We ran PBEsol on HSE06 geometries on an As atom occupying a N lattice site neighboring a Mn atom occupying a Ga lattice site in GaN (charge -1, spin 5/2, about C3v symmetry, nucleus: Ga with 3 N at 1.94 to 1.95 Å and 1 As at 2.25 Å, 3.84 Å from the atom with the most spin, mean of 3 alike) (remark: the isotropic part lacks core polarization) and found that its ⁶⁹Ga isotropic hyperfine coupling is 14.8 MHz and its anisotropic part (A∥ − a_iso)/2 of the ⁶⁹Ga hyperfine interaction is 0.96 MHz.